Task: estimate the DFT (r2SCAN) result for Cu3VO4 in I-42m.
Answer: electron mass (in the ab plane) 0.62 m_e and electron mass (along c) 0.59 m_e

Task: estimate the DFT (r2SCAN) result for TaLiTe3O12 in P1, no. 1.
Answer: electron mass (at 17° from [011]) 0.63 m_e, electron mass (at 14° from [01−1]) 0.80 m_e and electron mass (at 15° from the normal to the bc plane) 1.0 m_e

Task: estimate the r2SCAN+rVV10 result for CuCsS in Cmcm, no. 63.
Answer: electron mass (along c) 0.18 m_e, electron mass (along a) 0.89 m_e and electron mass (along b) 0.98 m_e

Q: What does r2SCAN+rVV10 give for BiCa2SrP in P4/mmm, no. 123?
A: The electron mass (in the ab plane) is 0.14 m_e and the electron mass (along c) is 0.049 m_e.

Q: What does r2SCAN+rVV10 give for BaP in Pbca, no. 61?
A: The electron mass (along a) is 0.44 m_e, the electron mass (along c) is 0.80 m_e and the electron mass (along b) is 1.2 m_e.

Q: What does r2SCAN+U give for CrTiGeO6 in P42nm?
A: The electron mass (in the ab plane) is 5.4 m_e and the electron mass (along c) is 16 m_e.

Task: estimate the r2SCAN+rVV10 result for Pb2Rb3Br2Cl5 in I4/mmm, no. 139.
Answer: electron mass (in the ab plane) 0.28 m_e and electron mass (along c) 7.5 m_e

Task: estimate the r2SCAN+rVV10 result for C12H14Cl2 in P21/c.
Answer: electron mass (along b) 0.92 m_e, electron mass (at 4° from the normal to the ab plane) 1.4 m_e and electron mass (at 4° from a) 3.0 m_e

Task: estimate the DFT (r2SCAN) result for InScAg2O4 in P-3m1, no. 164.
Answer: electron mass (in the ab plane) 0.43 m_e and electron mass (along c) 0.39 m_e

Task: estimate the r2SCAN+rVV10 result for Ag2Cs4AsP in Amm2, no. 38.
Answer: electron mass (along c) 0.36 m_e, electron mass (along a) 0.38 m_e and electron mass (along b) 0.54 m_e

Task: estimate the r2SCAN+rVV10 result for Cs4HClF2 in P2/m.
Answer: electron mass (along b) 0.66 m_e, electron mass (at 2° from the normal to the ab plane) 0.74 m_e and electron mass (at 2° from a) 0.96 m_e

Q: What does DFT (r2SCAN) give for PtCa2O4 in Pbca, no. 61?
A: The electron mass (along b) is 1.4 m_e and the electron mass (along a) is 1.7 m_e.

Q: What does r2SCAN+U give for VFeCa2O6 in P2_1/c, no. 14?
A: The electron mass (along b) is 1.6 m_e, the electron mass (at 16° from the normal to the bc plane) is 2.3 m_e and the electron mass (at 16° from c) is 5.3 m_e.

Q: What does DFT (r2SCAN) give for Na2Ca3HfO6 in C2/m?
A: The electron mass (along [101]) is 0.55 m_e, the electron mass (along b) is 0.67 m_e and the electron mass (at 3° from [10−1]) is 1.4 m_e.

Task: estimate the DFT (r2SCAN) result for AgInF4 in Cmmm.
Answer: electron mass (along a) 0.47 m_e, electron mass (along c) 0.47 m_e and electron mass (along b) 0.59 m_e

Task: estimate the DFT (r2SCAN) result for Rb3CaP2O8 in C2/m, no. 12.
Answer: electron mass (at 11° from [101]) 0.52 m_e, electron mass (along b) 5.4 m_e and electron mass (at 5° from [10−1]) 6.1 m_e